DFT results

r2SCAN, with independent particles predicts that Sc2CuSi2 in No. 12 (gap: HSE06) has a layer thickness d (OD = 3, λ = 193 nm) of 46 nm, an index of refraction of the film at 193 nm of 1.69 and a film extinction coefficient at 193 nm of 2.33.

r2SCAN, with independent particles predicts that CrMnSi2 in No. 4 (gap: HSE06) has a layer thickness d (OD = 3, λ = 193 nm) of 42 nm, an index of refraction of the film at 193 nm of 2.91 and a film extinction coefficient at 193 nm of 2.39.

r2SCAN+U with the gap of HSE06, with independent particles predicts that GdVO4 in I41/amd (gap: HSE06) has a layer thickness d (OD = 3, λ = 193 nm) of 120 nm, an index of refraction of the film at 193 nm of 2.35 and a film extinction coefficient at 193 nm of 0.86.

PBEsol, with independent particles predicts that Pd3AgBi in No. 11 (gap: HSE06) has a layer thickness d (OD = 3, λ = 193 nm) of 66 nm, an index of refraction of the film at 193 nm of 1.48 and a film extinction coefficient at 193 nm of 1.64.

r2SCAN, with independent particles predicts that MnFe3Si4 in R3 (gap: HSE06) has a layer thickness d (OD = 3, λ = 193 nm) of 44 nm, an index of refraction of the film at 193 nm of 2.99 and a film extinction coefficient at 193 nm of 2.28.

r2SCAN, with independent particles predicts that Y2Zn17 in No. 166 (gap: HSE06) has a layer thickness d (OD = 3, λ = 193 nm) of 55 nm, an index of refraction of the film at 193 nm of 0.50 and a film extinction coefficient at 193 nm of 2.13.

r2SCAN, with independent particles predicts that Ti2B3 in No. 63 (gap: HSE06) has a layer thickness d (OD = 3, λ = 193 nm) of 55 nm, an index of refraction of the film at 193 nm of 1.88 and a film extinction coefficient at 193 nm of 1.92.

r2SCAN+rVV10, with independent particles predicts that Sc4GeTe3 in No. 65 (gap: HSE06) has a layer thickness d (OD = 3, λ = 193 nm) of 62 nm, an index of refraction of the film at 193 nm of 1.89 and a film extinction coefficient at 193 nm of 1.70.